Crystal; Space group; System; Method; Remark; Result
Ta₂Si₂CGe₃; Cmm2; -; MS-B86bl; doubtful: it includes the strain energy of another functional's geometry; formation energy 0.3 eV per atom
RbLiIrCl6; P312; -; DFT-LDA; -; net magnetic moment 0.1 μB per atom
LiErNiSn; F4̄3m; -; DFT (PBEsol); -; volume 17 Å³ per atom
CaLaGaSi; Amm2; -; hybrid DFT (HSE06); -; volume 26 Å³ per atom
VMo3; Fm-3m; -; DFT-LDA; -; volume 14 Å³ per atom
ZnPtF₆; P3̄1c; -; HISS; -; calculated band gap 5.6 eV
ordered Cu₂Zn₀.₅Cd₀.₅AlTe₄; Amm2; biaxial ε_∥ = -0.5%, (001) plane; DFT (r2SCAN); -; "lattice constant a 8.490 Å; lattice constant b 8.475 Å; lattice constant c 12.32 Å; density 5.644 g/cm³; mean distance to the nearest neighbour 2.593 Å; shortest distance from Cd to its first shell of neighbours 2.790 Å"
Li2MgSnTe4; I-4; -; DFT-LDA; doubtful; mean electron effective mass 0.36 electron masses
HfSeTe; P2₁/m; -; r²SCAN+D3(BJ); -; "lattice constant a 6.625 Å; lattice constant b 3.862 Å; lattice constant c 6.678 Å; density 7.488 g/cm³; mean distance to the nearest neighbour 2.729 Å; β of the conventional cell 91.90 °"
Cu₂AlBSe₄; Ama2; -; DFT (PBEsol); -; volume 19 Å³ per atom
Rh2Ni3; Immm; +0.75% biaxial strain in the (001) plane; DFT (PBEsol); doubtful; net magnetic moment 0.1 μB per atom
ordered Sn₀.₅Si₀.₅O₂; P312; under biaxial strain of +3% in the (0001) plane, other dimensions fixed; SCAN+rVV10; -; calculated smallest direct gap 2.525 eV